Simulation summary

rhombohedral GaZnAu4Sc2 [R-3m, no. 166], (11-20) surface, t_film = 6.9 Å by HISS (remark: doubtful) → DOS within ~0.2 eV of EF 0.355 states/eV per atom
tetragonal Pd4La2Sb3As [P-4m2, no. 115], neutral antimony antisite on the palladium site (site 3 of 3), 30-atom cell, μi = μi(pure element) by r2SCAN → formation energy E_f 3.1 eV
tetragonal CuMoTi [P4/nmm, no. 129] by HSE06 → computed band gap 0.0 eV
cubic AlGa4CuO8 [F-43m, no. 216] by r²SCAN+rVV10 → DOS within ~0.4 eV of EF 0.485 states/eV per atom